Calculated properties

Calculations on AgTlGeF6 (space group P312) (-3% biaxial strain in the (0001) plane) with r²SCAN yield a unit-cell parameter a of 5.708 Å, a density of 5.200 g cm⁻³, a mean nearest-neighbor separation of 1.980 Å, a shortest bond length from Ge to its first coordination sphere of 1.805 Å, a longest Ge–neighbour distance in the first coordination sphere of 1.805 Å and a strain perpendicular to the (0001) plane of 5.432 %.
Calculations on BaIrRhO6 (space group P312) (+0.5% uniaxial strain along [0001]) with HISS+SOC yield a mean atomic volume of 15 A^3/atom.
Calculations on MgCaNi2P2 (space group P-3m1) with optB88-vdW (remark: doubtful: it includes the strain energy of another functional's geometry) yield a heat of formation of -0.8 eV atom⁻¹.
Calculations on monoclinic ordered Sn0.25Si0.75 (space group Cm) with GGA-PBEsol yield a softest optical mode frequency at q = 0 (negative if unstable) of 53.31 1/cm.
With GGA-PBEsol, we obtain for Cs4H4TeS3 (space group Cm) (remark: doubtful) a direction-averaged hole mass mh (harmonic mean) of 3.373 m_0.
Calculations on orthorhombic aluminum antimonate (space group Cmcm) with r²SCAN yield a mean atomic volume of 12 A^3/atom.
Calculations on tetragonal ordered Mg0.75Zn0.25O (space group P4/nmm) (-1.5% (001) biaxial strain) with r²SCAN yield an isotropic average of the lattice thermal conductivity tensor at 300 K of 22.89 W m⁻¹ K⁻¹, a lattice thermal conductivity perpendicular to the c axis at 300 K of 26.48 W m⁻¹ K⁻¹, a c-axis component of the lattice thermal conductivity tensor at 300 K of 15.71 W m⁻¹ K⁻¹ and an average κL at 300 K (isotopically pure) of 24.04 W m⁻¹ K⁻¹.
Calculations on monoclinic Na2TlInI4 (space group P2/m) with r²SCAN yield a softest optical mode frequency at q = 0 (negative if unstable) of 25.74 1/cm, a ⟨ε∞⟩ of 4.287 and a long-wavelength index of refraction (isotropic average) of 2.071.
With vdW-DF3-opt2, we obtain for hexagonal BaTiAs2 (space group P6_3/mmc) a theoretical electronic band gap of 0.0 eV.
Calculations on orthorhombic LaCdSi (space group Cmcm) with AM05 yield an electronic density of states near the Fermi level (within about 0.4 eV) of 0.635 states/eV per atom.
Calculations on trigonal Mg6IrAg2 (space group P-3m1) with GGA-PBEsol yield a softest optical mode frequency at q = 0 (negative if unstable) of 56.39 1/cm, an ab-plane electron-phonon resistivity at 300 K of 8.773 μΩ-cm, a 300 K lattice-scattering resistivity along c of 10.77 μΩ-cm, an electron-phonon coupling constant λ of 0.319 and a mean free path le of conduction electrons at 300 K of 13.35 nm.
With GGA-PBEsol, we obtain for wolframite-type InVO4 (space group P2/c) a theoretical minimum direct band gap of 1.663 eV.
With MACE-MPA-0 (machine-learned potential), we obtain for CaIn2O4 (space group P21/m) a θD from the mean sound velocity of 364.6 K.
With rVV10, we obtain for orthorhombic LaSbS2F2 (space group Pmn2_1) (remark: without LO-TO splitting) a highest optical phonon frequency at Γ of 354 1/cm.
With AM05, we obtain for KRb3Sr4Bi4 (space group I4mm) a theoretical electronic band gap of 0.6 eV.
Calculations on rhombohedral B2AsP (space group R3m) (superlattice with 2/2 periodicity) with GGA-PBEsol yield an isotropic average of the lattice thermal conductivity tensor at 300 K of 314.7 W m⁻¹ K⁻¹, a lattice thermal conductivity perpendicular to the c axis at 300 K of 397.6 W m⁻¹ K⁻¹, a c-axis component of the lattice thermal conductivity tensor at 300 K of 148.9 W m⁻¹ K⁻¹ and an average κL at 300 K (isotopically pure) of 338.8 W m⁻¹ K⁻¹.
Calculations on NaGaO2 (space group R-3m) (+3% biaxial strain in the (0001) plane) with r²SCAN yield a theoretical minimum direct band gap of 3.704 eV.
Calculations on tetragonal Ni4Zn3Al (space group I4/mmm) with LDA yield an electronic density of states near the Fermi level (within about 0.2 eV) of 0.349 states/eV per atom.
With LDA, we obtain for Pt3S2Se2Te2 (space group P3m1) (remark: doubtful: it relaxed to a cell whose proportions differ from the given one's by over 8%) an electronic density of states near the Fermi level (within about 0.2 eV) of 0.418 states/eV per atom.
Calculations on rhombohedral InGa2B2Bi5 (space group R3m) (at the lattice parameters of InGa2B2Sb5) with HSE12s yield an electronic density of states near the Fermi level (within about 0.2 eV) of 0.114 states/eV per atom.
With HSE, we obtain for orthorhombic Rb2TlI3 (space group Immm) (+1.5% (001) biaxial strain) a mean atomic volume of 50 A^3/atom.
With HSE, we obtain for tetragonal ZrGa2Al (space group I-4m2) a theoretical electronic band gap of 0.0 eV.
Calculations on orthorhombic Cs4Au2PAs (space group Amm2) with HISS yield a theoretical minimum direct band gap of 1.645 eV.
With r²SCAN, we obtain for SnSi7 (space group R3m) (-3% biaxial strain in the (0001) plane) a unit-cell parameter a of 3.825 Å, a unit-cell parameter c of 39.35 Å, a density of 3.151 g cm⁻³, a mean nearest-neighbor separation of 2.358 Å, a shortest bond length from Sn to its first coordination sphere of 2.481 Å and a longest Sn–neighbour distance in the first coordination sphere of 2.585 Å.